First-principles data

Compound & Space group & System & Functional & Remark & Result \\
\hline
pristine Ru(0001) & - & reaction AlMe2(OiPr) → AlMe(OiPr)* + Me* (AlMe2(OiPr) = isopropoxodimethylaluminium) at a full inhibitor layer of bis(dimethylamino)dimethylsilane (bound by SiMe2(NMe2)2 → SiC6H17N2* + ½ H2; 1.9 per nm²), less one molecule per cell,, supercell area of 1.57 nm² & rev-vdW-DF2//r2SCAN+rVV10 & not checked against measurements & reaction energy to the adsorbed products, relative to the separated reactants -1.97 eV \\
non-crystalline In-Zn oxide of metal composition In:Zn = 1:3 & - & In atom (bonded to 6 O; 2.64 Å from the defect) at interstitial H (charge -1; as H on metal; nearest metals Zn at 1.7 Å, Zn at 1.7 Å, In at 2.6 Å, Zn at 2.8 Å and Zn at 3.0 Å) & r²SCAN & such values missed their lab check, which had only other elements; a learned potential made the glass; usually not the lowest form at this charge; includes a lasting rearrangement of the glass; the sign means little, as η is near 1 & C_Q(¹¹⁵In) -198 MHz; EFG asymmetry parameter η 0.91 \\
rutile TiO$_2$ codoped with 1 Al_Ti and 1 F_O per 16 f.u. & - & lowest-energy config. found, stress = 0, SG Cm, ideal rutile axes, a ≤ b & PBEsol on r2SCAN+rVV10 geometries & this method missed its lab check & high-frequency dielectric constant along a 6.79; high-frequency dielectric constant along b 6.79; optical dielectric constant along the c axis 8.18 \\
2H-WS2 (P63/mmc) with Nb on 2% of the W sites (3.7×10²⁰ cm⁻³) & - & bulk layered crystal, periodic array of neutral dopants, at the undoped r2SCAN+rVV10 lattice, no spin-orbit coupling & r2SCAN on r2SCAN+rVV10 geometries & not checked against measurements & energy of the conduction valley at 0.25 of the way from K to H relative to the band edge (undoped host) 0.169 eV; change on doping in the energy of the conduction valley at 0.25 of the way from K to H relative to the band edge 0.008 eV \\
an isolated pair of neutral Ne and As atoms & - & lowest electronic state found, spin-unrestricted & scalar-relativistic r2SCAN & - & net unpaired electron count at an internuclear distance of 1.6 Å 1; net unpaired electron count at an internuclear distance of 1.8 Å 1; net unpaired electron count at an internuclear distance of 2 Å 3; net unpaired electron count at an internuclear distance of 2.2 Å 3; net unpaired electron count at an internuclear distance of 2.4 Å 3; net unpaired electron count at an internuclear distance of 2.6 Å 3 \\
dissociation of adsorbed CH$_3$C into CH$_2$C* and H* on Si-terminated NbSi$_2$(10$\bar{1}$2) & - & - & optB88-vdW//rev-vdW-DF2 & the same calculation in rev-vdW-DF2 missed its lab check; the barrier may be too low, as DFT didn't follow the whole path & forward activation barrier from the adsorbed reactant 0.88 eV \\
gas-phase reaction GaH2I → GaH2 + I & - & - & a collision-limit estimate on PBE0-D3(BJ) & not checked against measurements & log10(k∞,max/s⁻¹) at 200 °C -18.8; log10(k∞,max/s⁻¹) at 300 °C -12.8; log10(k∞,max/s⁻¹) at 400 °C -8.5 \\
a-InGaZnO (In:Ga:Zn = 1:3:6) & - & Zn atom (bonded to 5 O; 3.34 Å from the defect) at interstitial H (charge -1; as H on metal; nearest metals Zn at 1.6 Å, Zn at 1.7 Å, Ga at 2.3 Å, Zn at 2.8 Å and In at 3.1 Å) & HSE06 on r2SCAN geometries & such values missed their lab check; a learned potential made the glass; usually not the lowest form at this charge & ⁶⁷Zn quadrupole coupling constant (C_Q) -13.4 MHz \\
amorphous WO3 with 4.1 OH per nm² (a model of tungsten's native oxide) & - & reaction SiMe3(NMe2) → SiMe3* + NMe2* (SiMe3(NMe2) = (dimethylamino)trimethylsilane), 1.46 nm² cell & optB88-vdW//r2SCAN+rVV10 & not checked against measurements; one patch of a glass that a learned potential made & ΔE$_r$ for forming the adsorbed products from the non-interacting reactants, with the surface annealed -1.33 eV \\
CuAu-ordered GaAlAs$_2$ & P$\bar{4}$m2, tetragonal & P on the Al site, ordered alloy & HSE & a charge may not be stable & zero-phonon energy for electron capture at a centre of charge +2 0.99 eV; d$_{FC}$ (electron capture, initial charge state +2) 0.20 eV; mean phonon energy E$_{ph}$ for capture of an electron by the +2 charge state 28 meV; lower limit on the Huang–Rhys factor for electron capture by a center of charge +2 7.3; classical barrier for electron capture by multiphonon emission at a center of charge +2 0.76 eV; emission maximum assuming radiative electron capture by a center of charge +2 0.79 eV \\
Σ5 (310)[001] symmetric tilt grain boundary in rutile TiO2 & - & - & GGA-PBEsol & not checked against measurements; may depend on the cell's size & grain boundary energy 0.902 J m-2 \\
a-InGaZnO (In:Ga:Zn = 1:1:2) & - & Ga atom (bonded to 4 O; 2.42 Å from the defect) at interstitial H (charge -1; as H on metal; nearest metals Ga at 1.6 Å, Ga at 2.4 Å, In at 2.4 Å, Zn at 2.5 Å and Zn at 3.2 Å) & r²SCAN & such values missed their lab check; a learned potential made the glass; usually not the lowest form at this charge & ⁷¹Ga QCC (C_Q) -15.0 MHz; EFG asymmetry parameter η 0.59 \\